According to GGA-PBEsol, Co2ZrSnH6 in Amm2 (under biaxial strain of -0.8% in the (001) plane) has a longest distance from H to its first shell of neighbours of 1.716 Å and a strain normal to the (001) plane of 0.769 %.
At the GGA-PBEsol level, TaScS2 in P-6m2 shows a volume of 19 Å³/atom.